Computed values

HfSi3C4 in P3m1 by PBE -> computed band-gap energy 1.2 eV
Ga6NP3Sb2 in P3m1 by PBE -> formation energy per atom -0.1 eV per atom
Ru in Im-3m by PBE (remark: doubtful: the cell is unstable against strain in DFT) -> elastic modulus C11 46.19 GPa, elastic modulus C12 396.8 GPa, elastic modulus C44 177.1 GPa
GaVCSn in P3m1 by PBE -> formation energy per atom 0.5 eV per atom
intermetallic FeCoPt in I4mm by PBEsol -> ρ_0λ averaged over transport directions 7.154 10⁻¹⁶ Ω m², (ρλ)_ab 5.873 10⁻¹⁶ Ω m², c-axis resistivity–mean free path product 12.69 10⁻¹⁶ Ω m²
Al4 C2 Ge1 in R3m, at p = 3 GPa by r2SCAN (remark: doubtful: the k-mesh, or the interpolation on it, may be too coarse) -> density of states at the Fermi level 0.235 states/eV per atom
beta-InSe, (0001)-plane biaxial strain: +1.6% by PBE+D3 -> lowest ω_opt(Γ) (< 0 if imaginary) 19.74 1/cm
ordered CoPS1.5Se1.5 in R3 by SCAN (remark: doubtful: it includes the strain energy of another functional's geometry) -> formation energy per atom -0.3 eV per atom